{"formula": "Pt₃Cd₇", "sg": "No. 229", "xc": "r2SCAN", "density of electronic states g(E) within roughly 0.4 eV on either side of the Fermi level [states/eV per atom]": 0.368}
{"formula": "C₆Cl₂N₄S₂", "sg": "No. 14", "case": "at 6 GPa", "xc": "LDA", "theoretical VBM–CBM gap [eV]": 0.71}
{"formula": "antiperovskite Sr₃SnO", "sg": "No. 221", "xc": "optB88-vdW", "GH [GPa]": 39.27, "Hill Young's modulus EH [GPa]": 93.21, "single-crystal elastic constant C11 [GPa]": 97.57, "single-crystal elastic constant C12 [GPa]": 25.61, "single-crystal elastic constant C44 [GPa]": 41.63, "Poisson's ratio (Hill)": 0.187}
{"formula": "PuOs₂Si₂", "sg": "No. 139", "xc": "optB86b-vdW", "density of electronic states g(E) within roughly 0.2 eV on either side of the Fermi level [states/eV per atom]": 1.904, "spin polarisation in the vicinity of the Fermi level [%]": 69.95, "maximum atom-resolved spin moment [μB]": 4.912}